Computed values

α-Ga2O3 (space group R-3c), H on O's site, charge +1 by DFT-HSE06 => d_H–Ga (2 nearest Ga) 1.87 angstrom, H–Ga bond-stretching force constant (2 nearest Ga neighbours) -0.2 eV/Å², hydrogen–gallium separation for the 3rd to 4th closest neighbouring gallium atoms 2.40 angstrom, H–Ga stretching force constant for the 3rd to 4th nearest Ga atoms -0.9 eV/Å²